{"formula": "hafnium indium nitride (Hf₃InN)", "sg": "Cmcm", "xc": "the bands' velocities (r2SCAN, with PBEsol's spin-orbit correction)", "Drude plasma energy at the r2SCAN level, with any correction for the spin-orbit interaction [eV]": 3.68}
{"formula": "(CH₉N₆)(C₂H₃O₂N₆)", "sg": "P1̄", "xc": "the Bethe-Salpeter equation (on r2SCAN's bands)", "lowest singlet exciton binding energy from the Bethe–Salpeter equation [eV]": 2.941, "exciton singlet–triplet splitting [meV]": 408.4, "lowest bright exciton oscillator strength for optimally polarised light [per nm³]": 8.9, "total oscillator strength per unit volume of the lowest-energy bright exciton [per nm³]": 2.95, "energy spacing from the lowest singlet exciton (S_1) to the first nondark one [meV]": 1327, "energy of the first bright exciton relative to the lowest singlet exciton [meV]": 1327}